Calculated properties

formula; space group; system; method; remark; result
L10 VIr; -; +1.8% shear strain between [110] and [001]; PBEsol+D3(BJ)-ATM; -; "density of states within about 0.2 eV of the Fermi level 1.050 states/eV per atom; mean Fermi velocity 4.619 10⁵ m/s; energy relative to the unstrained cell 2.417 meV/atom; shear stress 3.256 GPa"
BaRhAsO6; P312, no. 149; -; r²SCAN; -; mean electron effective mass 2.61 electron masses
NbPt6Sn; P4/mmm, no. 123; -; r2SCAN+SOC; -; density of states within about 0.2 eV of the Fermi level 0.620 states/eV per atom
Al2STe2; I4_1md, no. 109; -; GGA-PBEsol; -; formation energy -0.5 eV per atom
HgPb2Sn2Te5; Imm2, no. 44; -; TM; -; volume 31 Å³ per atom
InAl3Te4; P6_3mc, no. 186; -; DFT-LDA; -; mean electron effective mass 0.34 electron masses
ScIn2GaN4; C2/m, no. 12; +3% biaxial strain in the (010) plane; GGA-PBEsol; doubtful; "mean electronic relative permittivity 10.55; long-wavelength refractive index (mean over directions) 3.247"
SrCaSn2O6; Pmc21; on the lattice of SrCaPb2O6; GGA-PBEsol; -; calculated smallest direct gap 1.587 eV